DFT (r2SCAN) gives an O atom (bonded to 1 In, 1 Ga and 1 Zn; 2.78 Å from the defect) at interstitial H (charge -1; as H on metal; nearest metals Zn at 1.6 Å, Zn at 1.7 Å, Zn at 2.5 Å, Zn at 2.9 Å and Zn at 3.1 Å) in amorphous InGaZnO4 of low density (5.53 g/cm³) (remark: such values missed their lab check; a learned potential made the glass; usually not the lowest form at this charge; includes a lasting rearrangement of the glass) a quadrupole coupling C_Q of ¹⁷O of 4.61 MHz and a field-gradient asymmetry η of 0.44.